compound, system, method, remark, result
H-decorated Σ9 (114)[11̄0] symmetric tilt grain boundary in bcc Mo, "interstitial solute, 2.37×10¹⁴ atoms/cm²", r²SCAN + Landauer transport, this method missed its lab check on pure metals' clean boundaries, added area-specific resistance vs. the undoped boundary -0.023 fΩ m²; ASR (area-specific resistance) 0.867 fΩ m²; 1 − T̄ (T̄ = mean electron transmission probability) 51.6 %; ballistic Landauer conductance per unit area 0.5948 ×10¹⁵ S/m²
cubic indium(III) oxide, "Zr incorporated on the In sublattice, In(C2) site, q = +1, without phonon-carrier scattering, n_def = 1e20 cm⁻³", PBEsol (partly with r²SCAN force constants) + T-matrix and Boltzmann transport, the same calculation in r2SCAN missed its lab check on dopants that give free carriers; the defect's scattering is probably a little low, lattice thermal conductivity κ_L at 200 K 21.3 W/mK; lattice thermal conductivity κ_L at 400 K 9.04 W/mK; lattice thermal conductivity κ_L at 600 K 6.00 W/mK
gaseous SiCl(OSiH3)⁺, "doublet, cation of: chloro(siloxo)silicon", ωB97X-D3(BJ), -, Hirshfeld charge of the central Si atom 0.77 e; Hirshfeld atomic charge of Cl 0.12 e; Hirshfeld charge on the siloxo ligand 0.12 e; Hirshfeld spin population on the central Si atom 0.71; spin population (Hirshfeld) of the chlorine atom 0.18; Hirshfeld spin population on the siloxo ligand 0.12
As substituting for Si at the coincidence interface of tetragonal MoSi2(110) with Si-terminated 3C-SiC(111), "areal solute density 1/0.71 nm⁻², commensurate 4:9 surface cells, θ = 0.1°, ε(SiC) = -2%, -2.3%", r²SCAN, "this method missed its lab check; an idealized interface, with no sites tried inside the SiC; includes a transfer of charge that parted faces wouldn't have", "Rice-Wang change in cleavage work per impurity atom (negative when embrittling), impurity left on the SiC side of the cleaved interface -1.41 eV; ΔW_sep/A, solute on the SiC fracture surface -0.32 J/m^2"
ion-pair production in the gas phase (e + IrO₂F₂ → IrO₂F⁺ + F⁻ + e), -, CCSD(T)//ωB97X-D3(BJ), not checked against measurements; some of this molecule's thresholds have a large triples correction; spin-contaminated, thermochemical threshold at 0 K 9.53 eV
clean W(110), "AlCl3 adsorbed on a full inhibitor layer of butanethiol (bound by BuSH → C4H9* + S* + ½ H2; 2.7 per nm²), 1.48 nm² supercell", transition-state theory on optB88-vdW//r²SCAN+rVV10, "not checked against measurements; the inhibitors move aside, over an unknown barrier; with estimated vibrations", activation energy of non-dissociative desorption at 250 °C (Arrhenius) 1.71 eV; decadic logarithm of the molecular desorption rate constant in s⁻¹ at 150 °C -3.6; decadic logarithm of the molecular desorption rate constant in s⁻¹ at 250 °C 0.3; decadic logarithm of the molecular desorption rate constant in s⁻¹ at 350 °C 2.9
isolated neutral Co–Cd atom pair, "lowest-energy state found, classical scattering from the repulsive branch, as a function of c.m. collision energy", scalar-relativistic MP2, "not checked against measurements; less sure, as one determinant describes the pair poorly", momentum-transfer cross section at 100 eV 4.31 Å²; momentum-transfer cross section at 300 eV 2.65 Å²
clean monoclinic ZrO₂(1̄11), "ordered monolayer of the thiol C4H10S (R-SH → RS* + H*, R = butyl, H* on a surface anion)", optB88-vdW on rev-vdW-DF2 geometries, "not checked against measurements; a small difference, which magnifies errors; at one density or more, protons moved, so the layer isn't quite the equation's product", energy change per molecule added on taking the packing density from 2.25 to 4.51 per nm² (negative if energy is released) -1.1 eV
the gas-phase reaction CH3NHCH2CH2N(CH3)CH3 → CH3N(CH2)CH3 + CH3NHCH2, -, CCSD(T)//PBE0-D3(BJ), not checked against measurements, 298 K enthalpy of reaction 303.6 kJ mol⁻¹
isolated neutral Be–W atom pair, "most stable electronic state found, E = 0 for the dissociated atoms", scalar-relativistic Hartree-Fock, not checked against measurements, interaction energy at a separation of 0.45 Å 653.3 eV; interaction energy at a separation of 0.5 Å 477.9 eV; interaction energy at a separation of 0.6 Å 271.4 eV
2×1-reconstructed Si(100) slab with both atoms of every dimer singly H-terminated, "C atom (in C2HF3O2; bonded to 3 F and C) of reacted CF3COOH (inserted into a surface Si-Si bond), coverage 0.85 × 10¹⁴ cm⁻²", r²SCAN ΔSCF on r²SCAN+rVV10 geometries, not checked against measurements; other products may be lower, initial-state C 1s CLS vs. C with 3 F and one C as nearest neighbors in CF₃COOH vapor -0.53 eV
gas-phase reaction TaBr5 + HF → TaFBr4 + HBr, -, ωB97M-V//PBE0-D3(BJ), -, "molar enthalpy of reaction, Δ_rH_m, at 298 K -38.3 kJ mol⁻¹; reaction Gibbs energy, Δ_rG, at T = 298 K and p = 1 bar -42 kJ mol⁻¹; reaction Gibbs energy, Δ_rG, at T = 500 K and p = 1 bar -45 kJ mol⁻¹; reaction Gibbs energy, Δ_rG, at T = 700 K and p = 1 bar -48 kJ mol⁻¹"